Task: estimate the r²SCAN with HSE06's shift result for non-crystalline Ge₂₁As₁₉Sb₂₂Se₃₈ (at.%) (remark: a learned potential made the glass; this method failed a lab check: Tauc gap, between like materials).
Answer: computed Tauc gap 0.887 eV

Q: What does r²SCAN with HSE06's shift give for non-crystalline (ZrO₂)₀.₇₃₄(Ta₂O₅)₀.₁₅₈(Nb₂O₅)₀.₁₀₈ (remark: a learned potential made the glass)?
A: The computed Tauc gap is 4.49 eV and the index of refraction at 633 nm is 2.195.

Task: estimate the r²SCAN with HSE06's shift result for non-crystalline Ag₇Ge₉Te₈₄ (at.%) (remark: a learned potential made the glass; this method failed a lab check: Tauc gap, between like materials).
Answer: computed Tauc gap 0.481 eV

Task: estimate the r²SCAN with HSE06's shift result for amorphous Sb31Ge11In10Te48 (remark: a learned potential made the glass; this method failed a lab check: Tauc gap, between like materials).
Answer: computed Tauc gap 0.413 eV

Task: estimate the r²SCAN with HSE06's shift result for amorphous Al38La31Hf24Zr7 oxide (remark: a learned potential made the glass).
Answer: computed Tauc gap 5.59 eV and index of refraction at 633 nm 1.967

Task: estimate the r²SCAN with HSE06's shift result for non-crystalline (SnO₂)₀.₅₉₆(In₂O₃)₀.₁₇(SiO₂)₀.₂₃₄ (remark: a learned potential made the glass).
Answer: computed Tauc gap 2.69 eV and index of refraction at 633 nm 1.951

Task: estimate the r²SCAN with HSE06's shift result for amorphous Ge27S40Se33 (remark: a learned potential made the glass; this method failed a lab check: Tauc gap, between like materials).
Answer: computed Tauc gap 2.00 eV

Task: estimate the r²SCAN with HSE06's shift result for amorphous Ge45Sb17Se28Te10 (remark: a learned potential made the glass; this method failed a lab check: Tauc gap, between like materials).
Answer: computed Tauc gap 0.380 eV

Task: estimate the r²SCAN with HSE06's shift result for non-crystalline (Al₂O₃)₀.₂₇₄(ZrO₂)₀.₄₈₄(HfO₂)₀.₂₄₂ (remark: a learned potential made the glass).
Answer: computed Tauc gap 5.38 eV and index of refraction at 633 nm 2.004

Task: estimate the r²SCAN with HSE06's shift result for non-crystalline Si₀.₇₃Al₀.₂₇O₀.₃₈₄N₀.₉₈₇ (remark: a learned potential made the glass).
Answer: computed Tauc gap 4.84 eV and index of refraction at 633 nm 1.931

Task: estimate the r²SCAN with HSE06's shift result for non-crystalline Ge₃₁As₃₅Se₃₄ (at.%) (remark: a learned potential made the glass; this method failed a lab check: Tauc gap, between like materials).
Answer: computed Tauc gap 0.846 eV

Task: estimate the r²SCAN with HSE06's shift result for amorphous Al37Si34Zr15B14 oxynitride with 33% N (remark: a learned potential made the glass).
Answer: computed Tauc gap 4.27 eV and index of refraction at 633 nm 1.832

Task: estimate the r²SCAN with HSE06's shift result for non-crystalline Ge₂₅As₁₄Te₁₈Se₄₃ (at.%) (remark: a learned potential made the glass; this method failed a lab check: Tauc gap, between like materials).
Answer: computed Tauc gap 0.982 eV

Q: What does r²SCAN with HSE06's shift give for non-crystalline Ge₁₃Sb₃₅Se₁₆S₃₆ (at.%) (remark: a learned potential made the glass; this method failed a lab check: Tauc gap, between like materials)?
A: The computed Tauc gap is 1.11 eV.

Q: What does r²SCAN with HSE06's shift give for non-crystalline (HfO₂)₀.₆₈₉(TiO₂)₀.₂₁₉(La₂O₃)₀.₀₉₃ (remark: a learned potential made the glass)?
A: The computed Tauc gap is 4.35 eV and the index of refraction at 633 nm is 2.112.

Task: estimate the r²SCAN with HSE06's shift result for non-crystalline (La₂O₃)₀.₄₁₇(HfO₂)₀.₃₃₃(Y₂O₃)₀.₁₃₃(Ta₂O₅)₀.₁₁₇ (remark: a learned potential made the glass).
Answer: computed Tauc gap 5.17 eV and index of refraction at 633 nm 2.056

Task: estimate the r²SCAN with HSE06's shift result for non-crystalline Ge₄₄As₂₅Se₃₁ (at.%) (remark: a learned potential made the glass; this method failed a lab check: Tauc gap, between like materials).
Answer: computed Tauc gap 0.620 eV

Task: estimate the r²SCAN with HSE06's shift result for non-crystalline (SnO₂)₀.₆₃(ZnO)₀.₂₆₅(Al₂O₃)₀.₀₆₁(Ga₂O₃)₀.₀₄₄ (remark: a learned potential made the glass).
Answer: computed Tauc gap 2.36 eV and index of refraction at 633 nm 2.024

Q: What does r²SCAN with HSE06's shift give for amorphous Hf50Si40Nb10 oxide (remark: a learned potential made the glass)?
A: The computed Tauc gap is 4.49 eV and the index of refraction at 633 nm is 1.857.

Q: What does r²SCAN with HSE06's shift give for non-crystalline Al₀.₄₂Si₀.₃₈Hf₀.₂O₁.₄₁₅N₀.₂₅ (remark: a learned potential made the glass)?
A: The computed Tauc gap is 5.08 eV and the index of refraction at 633 nm is 1.778.

Task: estimate the r²SCAN with HSE06's shift result for non-crystalline (SiO₂)₀.₇₉₆(B₂O₃)₀.₀₇₂(BaO)₀.₀₉₉(Y₂O₃)₀.₀₃₃ (remark: a learned potential made the glass).
Answer: computed Tauc gap 6.68 eV and index of refraction at 633 nm 1.544

Task: estimate the r²SCAN with HSE06's shift result for non-crystalline (Al₂O₃)₀.₅₀₄(BaO)₀.₄₉₆ (remark: a learned potential made the glass).
Answer: computed Tauc gap 5.28 eV and index of refraction at 633 nm 1.694

Q: What does r²SCAN with HSE06's shift give for amorphous Ge40S54Te6 (remark: a learned potential made the glass; this method failed a lab check: Tauc gap, between like materials)?
A: The computed Tauc gap is 1.49 eV.

Q: What does r²SCAN with HSE06's shift give for non-crystalline (Al₂O₃)₀.₆₁(B₂O₃)₀.₃₉ (remark: a learned potential made the glass)?
A: The computed Tauc gap is 6.30 eV and the index of refraction at 633 nm is 1.606.

Q: What does r²SCAN with HSE06's shift give for non-crystalline Si₀.₅₆Al₀.₄₄O₀.₉₈₅N₀.₅₃ (remark: a learned potential made the glass)?
A: The computed Tauc gap is 5.26 eV and the index of refraction at 633 nm is 1.750.

Q: What does r²SCAN with HSE06's shift give for non-crystalline (ZrO₂)₀.₄₇₁(SiO₂)₀.₃₅₃(Y₂O₃)₀.₁₇₆ (remark: a learned potential made the glass)?
A: The computed Tauc gap is 5.55 eV and the index of refraction at 633 nm is 1.920.

Q: What does r²SCAN with HSE06's shift give for non-crystalline Ge₂₅As₁₈Sb₂₀S₃₇ (at.%) (remark: a learned potential made the glass; this method failed a lab check: Tauc gap, between like materials)?
A: The computed Tauc gap is 0.763 eV.

Q: What does r²SCAN with HSE06's shift give for non-crystalline (Ta₂O₅)₀.₃₉₉(TiO₂)₀.₆₀₁ (remark: a learned potential made the glass)?
A: The computed Tauc gap is 4.26 eV and the index of refraction at 633 nm is 2.223.

Task: estimate the r²SCAN with HSE06's shift result for non-crystalline Ge₃₆Sb₁₈Se₄₆ (at.%) (remark: a learned potential made the glass; this method failed a lab check: Tauc gap, between like materials).
Answer: computed Tauc gap 0.732 eV

Q: What does r²SCAN with HSE06's shift give for amorphous Al60Sr40 oxide (remark: a learned potential made the glass)?
A: The computed Tauc gap is 5.19 eV and the index of refraction at 633 nm is 1.684.

Q: What does r²SCAN with HSE06's shift give for amorphous Si70Al30 oxynitride with 63% N (remark: a learned potential made the glass)?
A: The computed Tauc gap is 5.07 eV and the index of refraction at 633 nm is 1.899.

Q: What does r²SCAN with HSE06's shift give for non-crystalline (La₂O₃)₀.₉₃(Al₂O₃)₀.₀₇ (remark: a learned potential made the glass)?
A: The computed Tauc gap is 4.96 eV and the index of refraction at 633 nm is 2.055.